Calculated properties

* isolated Ru adatom on Cu(111) under 3% biaxial tensile strain: r2SCAN+rVV10 distance to the nearest Cu atom (at its lowest site) 2.43 Å, height above the clean surface's outermost atom (at its lowest site) 1.82 Å, Bader charge (at its lowest site) 0.08 e, magnitude of its Hirshfeld spin moment (at its lowest site) 2.62 μB, energy in the hcp hollow less that in the fcc hollow 0.014 eV